Simulation summary

Calculations on rhombohedral Co₂CrGaO₆ in R3 with HSE06 yield a calculated band gap of 2.82 eV.